Computed values

Crystal & Symmetry & Case & Functional & Remark & Result \\
\hline
(101) surface of α-cristobalite SiO$_2$ at an initial F coverage of 4.9 nm⁻² and an added HF coverage of 2.5 nm⁻² & - & removal of one surface atom as SiF4(g), surface unit cell of 1.63 nm² & rev-vdW-DF2//r2SCAN+rVV10 & not checked against measurements; a rebuilt layer, which a real surface needn't reach; an upper bound & energy cost of removal at the easiest site found, with any ligands abstracted from the surface 5.20 eV \\
NH$_3$* dissociation to NH$_2$* + H* on N(CH$_3$)$_2$/Mo(110) with 4.5 N(CH$_3$)$_2$ species/nm² & - & 1.12 nm² surface supercell & harmonic transition-state theory on optB88-vdW//rev-vdW-DF2 & the same calculation in rev-vdW-DF2 missed its lab check on clean surfaces' barriers; the barrier may be too high, as the path starts above the reactants' lowest state; the layer rearranges into a higher form than its reference, and a lower one may exist; any barrier to entering the layer is left out & log10 of the unblocked reaction probability per gas-surface encounter at 300 °C (no blocking by the layer) -4.3 \\
c-silicon & - & In-vacancy complex, most favourable atomic arrangement for each defect charge & DFT-r2SCAN & the spin is unsure & (0/-) defect level above the top of the valence band 0.44 eV; dε(0/-1)/dP, referenced to the VBM 0 meV/GPa; d[E$_C$ − ε(0/-1)]/dP -18 meV/GPa \\
L12 LaPb$_3$ & #221 & r2SCAN-relaxed structure & PBEsol + Boltzmann transport with a constant mean free path & not checked against measurements & transverse orbital magnetoresistance Δρ/ρ at Bλ = 100 T nm (averaged over three axes) 2.9 %; transverse orbital magnetoresistance Δρ/ρ at Bλ = 1000 T nm (averaged over three axes) 53 %; longitudinal Lorentz-force magnetoresistance Δρ/ρ$_0$ (three-axis mean, B × mean free path = 100 T nm) 2.1 %; longitudinal Lorentz-force magnetoresistance Δρ/ρ$_0$ (three-axis mean, B × mean free path = 1000 T nm) 37 % \\
the gas-phase dissociative ionization e⁻ + TaCl2(OEt) → TaCl2 + OEt⁺ (rearranged) + 2 e⁻ & - & - & ωB97M-V//ωB97X-D3(BJ) & not checked against measurements; spin-contaminated; a ground state's spin is unsure & thermochemical threshold at 0 K 11.43 eV \\
titanium nitride & #225 & Mo diffusing by the vacancy mechanism, substituting for Ti, as a complex with a vacant Ti site & DFT-r2SCAN & - & net atomic charge of Mo from Bader analysis, lowest-energy state 1.45 e; magnetic moment of the molybdenum atom in the minimum-energy configuration 0.0 μ_B; defect-induced volume change upon relaxation, lowest-energy state -2.0 Å³; minimum Mo-N distance in the ground state 2.15 angstrom \\
O-vacancy defect in a-In-Ga-Zn-O of metal composition In:Ga:Zn = 5:1:6 (atomic) & - & number of atoms: 162, sample index: 1 & DFT-HSE06 & a learned potential made the glass; not checked against measurements; the RPA puts such levels lower in energy & trap depth below E$_C$ of the (+2/0) level, with the energetically preferred site taken for each charge -0.59 eV \\
bare ruthenium(0001) & - & reaction Ru(dmpd)2 → C14H21Ru* + H* (by C-H scission; Ru(dmpd)2 = bis(2,4-dimethylpentadienyl)ruthenium) at a full inhibitor layer of acetylacetone (enol) (bound by Hacac → C5H7O2* + ½ H2; 2.5 per nm²), less one molecule per cell,, 1.57 nm² supercell, gas pressure 10 Pa & transition-state theory on r2SCAN+rVV10 & not checked against measurements; with estimated vibrations & Arrhenius parameter E$_a$ for the rate constant from the adsorbed state at 250 °C 0.43 eV; lg(A/s⁻¹) for the forward reaction of the adsorbed reactant, T = 250 °C 12.3; decadic logarithm of the rate coefficient in s⁻¹ for reaction out of the adsorbed state at 250 °C 8.2; log10 k$_r$ (reverse reaction, k$_r$ in s⁻¹) at 250 °C 6.7; log10 of the reaction probability at 250 °C -1.3 \\